ordered Mg₀.₅Hg₀.₅Se₀.₅Te₀.₅ (Pmm2) by LDA → cell volume per atom 30.3 Å³/atom
Li3Fe3NbO8 (R-3m), +1.5% uniaxial strain along [0001] by GGA-PBE → cell volume per atom 10.6 Å³/atom